{"compound": "amorphous InGaZnO4", "system": "O atom (bonded to 1 In and 2 Ga; 2.31 Å from the defect) at an O vacancy (charge +2; the missing O was bonded to 1 In, 1 Ga and 1 Zn; nearest metals Zn at 2.0 Å, Ga at 2.3 Å, In at 2.5 Å, Ga at 3.1 Å and Ga at 3.3 Å)", "method": "r2SCAN", "remark": "not checked against measurements; a learned potential made the glass; without the cell's charged background, about 0.2 eV higher per unit of positive charge; with the core hole its sign may differ", "initial-state O 1s binding-energy shift (relative to its element's mean in the defect-free film) [eV]": 0.56, "initial-state O 1s binding-energy shift (relative to the same atom without the defect) [eV]": 0.81}